1. o-Fe₃B(011) surface: RPBE (remark: on (011), next to B and Fe) E_ads(dissociated N₂, adjacent fragments, RPBE) 0.19 eV
2. orthorhombic Ca₂AgSi₃(111) surface [Fmmm, #69]: RPBE (remark: on (111), next to Ca and Si) E_ads(dissociated N₂, adjacent fragments, RPBE) 0.32 eV